compound & symmetry & system & method & energy relative to the unstrained structure [meV atom⁻¹] & average in-plane stress (σ$_{xx}$ + σ$_{yy}$)/2 (tensile > 0) [GPa] \\
\hline
ZrSiC$_2$ & P6$_3$mc & -1.5% biaxial strain parallel to (0001) & PET-OMat-S (machine-learned potential) & 5.620 & -4.493 \\